{"formula": "amorphous Ga-Zn-O with Ga:Zn = 2:1", "case": "O atom (neighbours Ga at 1.86 Å (which has 5 O), Ga at 1.87 Å (4 O), Ga at 1.94 Å (4 O)), defect-free, melt-quenched sample 3, broadened by 1 eV, energy scale aligned to the experimental peak of ZnO", "xc": "r2SCAN with a full core hole", "remark": "not checked against measurements; a learned potential made the glass", "peak cross-section of the O K-edge absorption (1st of 3 peaks) [Mb]": 1.20, "peak cross-section of the O K-edge absorption (2nd of 3 peaks) [Mb]": 1.00, "peak cross-section of the O K-edge absorption (3rd of 3 peaks) [Mb]": 0.46}
{"formula": "the reaction SiH4* → SiH3* + H* on Rh(111) precovered with 2.5 Me-amd per nm²", "case": "1.57 nm² cell, Me-amd: N,N'-dimethylacetamidinate", "xc": "optB88-vdW//rev-vdW-DF2", "remark": "not checked against measurements; it may split as it lands; a bond is so stretched that an adsorbate may be little more than its pieces", "reaction energy (each species adsorbed separately) [eV]": -2.34}
{"formula": "a free-standing (111) film of 3 cation layers cut from polar orthorhombic (Pca21) HfO2", "case": "polar axis c, with 4 × (O replaced by 2 F) on each face per 45 Å² cell", "xc": "r2SCAN+rVV10", "remark": "not checked against measurements; it may have no barrier to the lower form; only metastable", "mean bond length of F bound to 1 cation (at the polarization's positive face) [Å]": 1.88, "mean Bader charge of F bound to 1 cation (at the polarization's positive face) [e]": -0.65, "mean bond length of F bound to 2 cations (at the polarization's positive face) [Å]": 2.16, "mean Bader charge of F bound to 2 cations (at the polarization's positive face) [e]": -0.75, "mean bond length of F bound to 3 cations (at the polarization's positive face) [Å]": 2.21, "mean Bader charge of F bound to 3 cations (at the polarization's positive face) [e]": -0.78}
{"formula": "H substituting for one Si atom at a depth of 3.4 Å in Si/Ti-terminated TiSi(210)", "case": "axes b < c < a, H sits at the side of the vacancy, whose formation is included", "xc": "rev-vdW-DF2", "remark": "this method missed its lab check on pure metals", "substitution energy (H taken from gaseous ½ H2, Si returned to solid Si) [eV]": 1.79, "segregation energy (from the like site 5.0 Å deep, negative if this site is favored) [eV]": -0.05}
{"formula": "germanium dangling bond with two Si back-bonds and one Ge back-bond near the SiO2/Si0.75Ge0.25(001) interface, Si0.75Ge0.25 relaxed", "case": "1.4 Å into the Si0.75Ge0.25 from interface 1, total charge 0, reaction: Ge• + H2O → Ge-OH + H", "xc": "r2SCAN+rVV10", "remark": "one path at one site in one model; the released atom ends up bonded, not free; the products have a lower arrangement; not checked against measurements", "energy of the final state relative to the neutral dangling bond alone and H2O in the gas [eV]": 0.67}
{"formula": "thermal ALD of CuAl2 on Al-terminated θ-CuAl2(001) from Cu(hfac)(cod), then AlCl3, then H2", "case": "doses: 10 Pa for 2 s then 100 Pa for 10 s then 100 Pa for 10 s, with 5 s purges, cod: 1,5-cyclooctadiene, hfac: hexafluoroacetylacetonate", "xc": "a mean-field microkinetic model on RPBE//rev-vdW-DF2 (worse than guessing on published processes)", "remark": "this model missed its lab check; the precursor already loosens a ligand as it lands; the model has no sink for the precursor's carbon, so any that stays limits growth; saturation is unsure, as dense layers rebuild the surface; no growth of CuAl2, with solid C favoured; that may be false, as this functional puts deposition too far uphill; not yet steady", "net Al growth per cycle (200 °C) [atoms/nm²]": -0.052, "net Cu growth per cycle (200 °C) [atoms/nm²]": -0.030}
{"formula": "cubic platinum dialuminide", "sg": "Fm-3m, no. 225", "case": "C1 (fluorite) structure, pulled along [100] with a hydrostatic tensile preload held at 2 GPa, other stresses relaxed, stress and strain net of the preload", "xc": "DFT (r2SCAN)", "remark": "past the first instability in r2SCAN", "volume change (at 40% tensile strain) [%]": 12.2, "volume change (at 42.5% tensile strain) [%]": 13.5, "volume change (at 45% tensile strain) [%]": 14.8, "volume change (at 47.5% tensile strain) [%]": 16.2, "volume change (at 50% tensile strain) [%]": 17.5, "volume change (at 52.5% tensile strain) [%]": 18.9}
{"formula": "HfZrO4", "sg": "Pc", "case": "Ga on Hf's site next to N on O's site, polar orthorhombic phase, Hf and Zr in alternate (001) planes, charge +1, spin 1/2, on the O site with 2 Hf and 1 Zr at a mean 2.11 Å, about C1 symmetry, nucleus: Ga with 4 O at 1.86 to 2.15 Å and 1 N at 1.92 Å, part of the defect, 1.92 Å from the atom with the most spin", "xc": "r2SCAN on HSE06 geometries", "quadrupole coupling eQVzz/h of ⁶⁹Ga [MHz]": -42.6, "net spin on the atom (in its Voronoi cell) [electrons]": -0.007}
{"formula": "parallel CdI2-type ZnBr2-on-PtSe2 bilayer, AbC BcA stacked", "case": "stacking listed bottom to top, anions in uppercase, layers strained to a common in-plane lattice constant", "xc": "optB86b-vdW", "remark": "not checked against measurements", "valence band maximum relative to the vacuum above [eV]": -5.682, "conduction band minimum relative to the vacuum above [eV]": -4.325}
{"formula": "first transition state in the aqueous cleavage of the Zr-N bond of Zr(OH)3-NH2 (a cluster model of the oxidised surface of a nitride of Zr) by H3PO4", "case": "3 further explicit waters, etchant at 1 mol/L, a path on which the metal first binds the new group; at this point: Zr-O forms", "xc": "B3LYP-D4/C-PCM", "magnitude of the imaginary frequency [cm-1]": 101, "angle between the forming bond and the bond to the leaving group [degrees]": 128}
{"formula": "isolated Ni adatom at the B-type step (triangular microfacet) on Zn(0001)", "xc": "r2SCAN+rVV10", "remark": "this method missed its lab check on metal adatoms; a lower site may have been missed; probably depends on the cell's size; one such structure, met by chance", "adsorption energy from the free atom, once it has entered or rearranged the surface [eV]": -4.502}
{"formula": "reaction SiH2SiH2* → 2 SiH2* on Si-terminated ZrSi2(021) (axes c < a < b)", "xc": "r2SCAN+rVV10//rev-vdW-DF2", "remark": "the same calculation in rev-vdW-DF2 missed its lab check; a much lower path may exist", "activation barrier from the adsorbed reactant [eV]": 1.77}
{"formula": "W(C2H4)Br* → WBr* + C2H4* on W(110)", "xc": "harmonic transition-state theory on RPBE//rev-vdW-DF2", "log10 of the forward rate constant in s⁻¹ (200 °C)": -2.0, "log10 of the forward rate constant in s⁻¹ (300 °C)": 0.6, "log10 of the forward rate constant in s⁻¹ (400 °C)": 2.3, "log10 of the backward rate constant in s⁻¹ (300 °C, per site at unit coverages)": 1.2}
{"formula": "rutile-phase TiO2 containing 2 In in place of Ti and 1 vacant O site per 16 formula units", "case": "most stable configuration found, fully relaxed cell, P1 symmetry, parent rutile axes a ≤ b, monodomain response at 0 K and fixed strain", "xc": "DFT (PBEsol)", "remark": "the same calculation in r2SCAN+rVV10 missed its lab check; the rutile cell can't hold a distortion that may lower it; undoped rutile TiO2 comes out much too soft", "permittivity between fields of ±1 MV/cm (along c)": 154, "polarization induced by 1 MV/cm (along c, in the stiffer sense) [μC/cm²]": 12.91, "energy density stored at 1 MV/cm (along c, in the stiffer sense) [J/cm³]": 6.18, "polarization induced by 1 MV/cm (along c, in the softer sense) [μC/cm²]": 14.11, "energy density stored at 1 MV/cm (along c, in the softer sense) [J/cm³]": 6.98}
{"formula": "solid Ir(C5Me5)(cod)", "case": "molecular crystal, space group P21/c, Z = 4 in the primitive cell, hypothetical structure based on the Co analogue", "xc": "rev-vdW-DF2", "remark": "this method missed its lab check on differences between like compounds", "change in zero-point energy on sublimation [kJ/mol]": -2.4}
{"formula": "pristine wurtzite ZnO(10-10)", "case": "Cl atom (bonded to 2 Zn of the surface; Cl-surface Zn 2.20 to 2.52 Å) of the adsorbed product of the step TiCl3* → TiCl2* + Cl* (earlier: TiCl4 dissociates at its bond to Cl), adsorbed at a surface density of 0.75 × 10¹⁴ per cm²", "xc": "HSE06 ΔSCF on r2SCAN+rVV10 geometries", "remark": "not checked against measurements; the product may have lower forms", "core-level Cl 2p3/2 binding-energy shift (relative to Cl bonded to Ti in gaseous TiCl4) [eV]": -2.17}